formula & space group & method & remark & result \\
\hline
rhombohedral FrRuF6 & R-3m, no. 166 & GGA-PBEsol & - & largest spin moment on one atom 1.723 μB \\
Ru7Co5 & P3m1 & GGA-PBEsol & not the ground state & density of states within about 0.4 eV of the Fermi level 1.075 states/eV per atom; spin polarisation near the Fermi level -7.69 %; largest spin moment on one atom 1.400 μB \\